First-principles data

Formula  Case  Theory  Remark  Result
bare β-Si3N4(0001)  C atom (bonded to H and 2 C, and to Si of the surface; C-C 1.47 to 1.57 Å, C-surface Si 1.95 Å) of intact adsorbed aniline, coverage 0.67 per nm²  r2SCAN ΔSCF on r2SCAN+rVV10 geometries  not checked against measurements; the surface is metastable, as it has a lower form  core-level C 1s binding-energy shift (relative to C bonded to H and 2 C in gaseous aniline, 1.39 and 1.39 Å from its heavy neighbours) 0.22 eV; initial-state part of the C 1s shift (relative to C bonded to H and 2 C in gaseous aniline, 1.39 and 1.39 Å from its heavy neighbours) 1.60 eV; final-state (screening) part of the C 1s shift (relative to C bonded to H and 2 C in gaseous aniline, 1.39 and 1.39 Å from its heavy neighbours) -1.38 eV
clean α-Al$_{2}$O$_{3}$(0001)  C atom (in C2H5Zn; bonded to 2 H, C and Zn) of reacted ZnEt2 (split into C2H5Zn (on O) and C2H5 (on Al)), adsorbate coverage of 0.73 per nm²  HSE06 ΔSCF on r2SCAN+rVV10 geometries  not checked against measurements; other products may be lower  core-level C 1s binding-energy shift (relative to C bonded to 2 H, C and Zn in gaseous ZnEt2) -0.67 eV
amorphous SiO2 with 4.1 OH per nm²  C atom (in a molecule with no bond to the surface; bonded to 3 H and C) of intact adsorbed RuCpEt(CO)2, coverage 0.69 per nm²  HSE06 ΔSCF on r2SCAN+rVV10 geometries  not checked against measurements; one small patch, and a learned potential made the glass; the surface is metastable, as it has a lower form  core-level C 1s binding-energy shift (relative to C bonded to 3 H and C in gaseous RuCpEt(CO)2) -0.41 eV
half-monolayer (2×1) phase of O in triply coordinated sites on Mo(110)  C atom (in C11H13Hf; bonded to H, 2 C and Hf; one of 10 alike) of reacted HfCp2Me2 (split into C11H13Hf (on O) and CH3 (on Mo)), adsorbate coverage of 0.89 per nm²  PBEsol ΔSCF on r2SCAN+rVV10 geometries  not checked against measurements; other products may be lower  core-level C 1s binding-energy shift (relative to C bonded to H, 2 C and Hf in gaseous HfCp2Me2, after adding the adsorbate-free surface's work function) -0.46 eV
(2×2)-O_fcc/Ir(111) at θ_O = 0.25  C atom (bonded to H, 2 C and Ir, and to Ir of the surface) of intact adsorbed (1,3-cyclohexadiene)(methylcyclopentadienyl)iridium, adsorbate coverage of 0.98 per nm²  r2SCAN ΔSCF on r2SCAN+rVV10 geometries  not checked against measurements  core-level C 1s binding-energy shift (relative to C bonded to H, 2 C and Ir in gaseous Ir(MeCp)(chd), 1.43, 1.44 and 2.19 Å from its heavy neighbours, after adding the adsorbate-free surface's work function) 0.62 eV; initial-state part of the C 1s shift (relative to C bonded to H, 2 C and Ir in gaseous Ir(MeCp)(chd), 1.43, 1.44 and 2.19 Å from its heavy neighbours, after adding the adsorbate-free surface's work function) 2.61 eV; final-state (screening) part of the C 1s shift (relative to C bonded to H, 2 C and Ir in gaseous Ir(MeCp)(chd), 1.43, 1.44 and 2.19 Å from its heavy neighbours, after adding the adsorbate-free surface's work function) -1.99 eV
bare CoSi2(111), ending in a Si-Co-Si trilayer  C atom (in CHO; bonded to H and O, and to Co of the surface) of reacted HCOOH (split into OH (on Si) and CHO (on Co and Si)), coverage 0.91 per nm²  r2SCAN ΔSCF on r2SCAN+rVV10 geometries  not checked against measurements; other products may be lower  C 1s XPS chemical shift with respect to C bound to H and 2 O in gas-phase HCOOH, aligned to the vacuum level by adding the adsorbate-free surface's work function -5.57 eV; initial-state part of the C 1s shift (relative to C bonded to H and 2 O in gaseous HCOOH, after adding the adsorbate-free surface's work function) -0.18 eV; final-state (screening) part of the C 1s shift (relative to C bonded to H and 2 O in gaseous HCOOH, after adding the adsorbate-free surface's work function) -5.39 eV
clean Ru(0001)  C atom (bonded to 2 H, N and C; C-N 1.45 Å, C-C 1.53 Å) of intact adsorbed Hf(NEtMe)4, adsorbate coverage of 0.63 per nm²  PBEsol ΔSCF on r2SCAN+rVV10 geometries  not checked against measurements; the hole is probably overscreened in this small cell; a charge-transfer final state, so the main line may lie higher  core-level C 1s binding-energy shift (relative to C bonded to 2 H, N and C in gaseous Hf(NEtMe)4, after adding the adsorbate-free surface's work function) 0.38 eV
Si(100)-(2×1), with one H on each dimer atom  C atom (in C10H10Ni; bonded to H, 2 C and Ni; one of 8 alike) of reacted NiCp2 (inserted into a surface Si-Si bond), coverage 0.85 per nm²  PBEsol ΔSCF on r2SCAN+rVV10 geometries  not checked against measurements; other products may be lower  C 1s core-level shift with respect to C bound to 4 H atoms in gaseous CH$_{4}$ -1.55 eV
clean NiSi(010) slab (Miller indices referred to the Pnma cell with b shortest)  C atom (bonded to 2 H, N and C; one of 2 alike) of intact adsorbed HNEt2, adsorbate coverage of 0.89 per nm²  RPBE ΔSCF on r2SCAN+rVV10 geometries  not checked against measurements; the thin slab distorts; the surface is metastable, as it has a lower form  core-level C 1s binding-energy shift (relative to C bonded to 2 H, N and C in gaseous HNEt2, after adding the adsorbate-free surface's work function) -0.37 eV
amorphous HfO$_{2}$ bearing 6.7 OH groups per square nanometer  C atom (bonded to 4 C) of intact adsorbed tBuCOOH, adsorbate coverage of 0.84 per nm²  HSE06 ΔSCF on r2SCAN+rVV10 geometries  not checked against measurements; one small patch, and a learned potential made the glass; at best metastable, as a reacted form is lower  core-level C 1s binding-energy shift (relative to C bonded to 4 C in gaseous tBuCOOH) -0.73 eV
clean RuAl(110)  C atom (in C4F3; bonded to F and 2 C, and to Ru of the surface) of reacted hexafluorobutadiene (split into 3 × F (on Al and Ru) and C4F3 (on Al and Ru)), adsorbate coverage of 1.00 per nm²  PBEsol ΔSCF on r2SCAN+rVV10 geometries  not checked against measurements; other products may be lower  core-level C 1s binding-energy shift (relative to C bonded to 2 C and F in gaseous C4F6, after adding the adsorbate-free surface's work function) -2.86 eV
bare (111) slab of bixbyite-phase In$_{2}$O$_{3}$  C atom (in C2H3O2; bonded to 3 H and C) of reacted acetic acid (split into C2H3O2 (on In) and H (on O)), adsorbate coverage of 0.56 per nm²  PBEsol ΔSCF on r2SCAN+rVV10 geometries  not checked against measurements; other products may be lower  C 1s XPS chemical shift referenced to the C atom bonded to C and 3 H in the free AcOH molecule -0.89 eV